Computed values

fluorinated monoclinic HfO2(-111), with 18.3 F per nm², surface F atom (bonded to Hf; 0.5 Å below the adsorbate-free surface's top heavy atom) beside intact adsorbed dicobalt hexacarbonyl tert-butylacetylene, coverage 0.76 per nm² by r2SCAN on r2SCAN+rVV10 geometries (remark: the surface is metastable, as it has a lower form; a bond of the surface opens; less sure, as electrons probably drifted into a level that the hole pulls down) -> Bader charge of F (with the core hole, counting its charge) 0.04 e
bare AlN(10-10), F atom (bonded to C, and to Al of the surface; F-C 1.43 Å, F-surface Al 1.97 Å) of intact adsorbed hexafluoroacetylacetone (enol), coverage 1.08 per nm² by r2SCAN on r2SCAN+rVV10 geometries (remark: at best metastable, as a reacted form is lower) -> Bader charge of F (ground state) -0.72 e, Bader charge of F (with the core hole, counting its charge) -0.01 e, adsorbate's gain of Bader electrons with the core hole (which overstates the charge transfer) 0.16
pristine In0.5Ga0.5As(110), F atom (bonded to Ga and In of the surface) of reacted ClF3 (split into Cl (on As and In), F (on Ga), F (on In) and F (on Ga and In)), adsorption density 0.69 nm⁻² by r2SCAN on r2SCAN+rVV10 geometries (remark: the alloy is an ordered stand-in; other products may be lower) -> Bader charge of F (ground state) -0.81 e, Bader charge of F (with the core hole, counting its charge) -0.09 e, adsorbate's gain of Bader electrons with the core hole (which overstates the charge transfer) 0.23
clean W(110), F atom (bonded to 2 W of the surface; one of 2 alike) of reacted CF3 (split into CF (on W) and 2 × F (on W)), adsorption density 0.88 nm⁻² by r2SCAN on r2SCAN+rVV10 geometries (remark: other products may be lower) -> Bader charge of F (ground state) -0.72 e, Bader charge of F (with the core hole, counting its charge) -0.06 e, adsorbate's gain of Bader electrons with the core hole (which overstates the charge transfer) 0.39